First-principles data

GGA-PBEsol gives an ordered alloy with Zn on 1 of 8 Al sites in AlN (P63mc) (wurtzite structure, neutral Al7ZnN8 cell of symmetry P3m1, in shear on (10-10) along [-12-10], other stresses relaxed) (remark: the magnetic moment jumps along the path) a true shear stress (at 21% shear strain) of 14.3 GPa, a true shear stress (at 22.7% shear strain) of 14.4 GPa, a true shear stress (at 24.5% shear strain) of 14.2 GPa and a true shear stress (at 28% shear strain) of -0.39 GPa. HSE gives the point defect F_i in monoclinic hafnium(IV) oxide (lowest formation energy configuration for each q) (remark: not checked against measurements) a relaxation volume (charge -1, Fermi level at the valence band top) of 3.0 Å³, a relaxation volume (charge -1, Fermi level at the conduction band bottom) of 2.9 Å³, a slope of the formation energy with tensile biaxial strain in the (001) plane (charge -1, Fermi level at the valence band top) of -28 meV/% and a slope of the formation energy with tensile strain under uniaxial stress along [100] (charge -1, Fermi level at the valence band top) of -19 meV/%. ωB97X-D3(BJ) predicts that the transition state (WCl5 + Si(OCH3)(OSiH3)3 → W(OSi(OSiH3)3)Cl4 + CH3Cl, gas phase) (doublet path, step 2 of 2; second reactant: a molecular model of a methoxy group; surface modeled: silica) has a W-Cl distance (bond that the reaction breaks) of 2.29 Å, a W-Cl Mayer bond order (bond that the reaction breaks) of 1.09, a C-O distance (bond that the reaction breaks) of 3.51 Å, a C-O Mayer bond order (bond that the reaction breaks) of 0.00, a W-O distance (bond that the reaction forms) of 1.82 Å and a W-O Mayer bond order (bond that the reaction forms) of 1.21. RPBE//r2SCAN+rVV10 gives the reaction Si(NCO)4 → Si(NCO)3* + NCO* on bare Mo(110) (1.12 nm² cell) (remark: r2SCAN+rVV10 missed its lab check on barriers) an activation barrier (from the adsorbed state) of 0.98 eV and a transition-state energy (relative to the separated reactants) of -0.82 eV.